Computed values

PET-OMat-S (machine-learned potential) predicts that InGaAlSb3 in Cm (Cm order with 57% unlike pairs) has a formation enthalpy of -0.12 eV per atom.
DFT-LDA predicts that Mo2SSe2Te in P3m1 (remark: doubtful: it includes the strain energy of another functional's geometry) has a formation enthalpy of -0.68 eV per atom.
DFT-LDA predicts that potassium hexachlorotungstate(IV) (K2WCl6) in Fm-3m (remark: doubtful: it includes the strain energy of another functional's geometry) has a formation enthalpy of -1.54 eV per atom. Experiment gives it a formation enthalpy of -1380 kJ/mol (single crystal, 298 K).
DFT-LDA gives lithium aluminum telluride (LiAlTe2) in R-3m a formation enthalpy of -0.63 eV per atom.
RPBE predicts that Ba2SrTi3O9 in P4mm (remark: doubtful: it includes the strain energy of another functional's geometry) has a formation enthalpy of -3.05 eV per atom.
DFT (PBE) gives barium aluminum tantalate (Ba2AlTaO6) in P4/mmm a formation enthalpy of -2.94 eV per atom.
DFT (r2SCAN) gives cubic double perovskite Ba2ScTaO6 a formation enthalpy of -3.54 eV per atom.
DFT (PBE) gives Y2GeSiO7 in Pm a formation enthalpy of -2.90 eV per atom.